Computed values

[HSE06@PBE] orthorhombic GeHfO4 (Cmmm, No. 65), (1 0 0) slab, 9.8 Å thick film: IP = 8.91 eV
[LAK] Al2Ga2P3Cl3, slab model of the (100) surface, ≈10-Å-thick layer with the outermost P substituted by Sb, indices in the ordered crystal's lattice basis: IP = 5.24 eV
[hybrid DFT (HSE06)] zinc-blende SiGe (F-43m, No. 216), (1 1 0) slab, H-capped slab of thickness 7.9 Å: IP = 5.00 eV
[DFT (PBE)] wurtzite CdSe (P63mc), (10-10) surface, 3.8 Å film: IP = 5.64 eV [expt.: CdSe (wurtzite, P63mc): ionisation energy 6.62 eV (photothreshold)]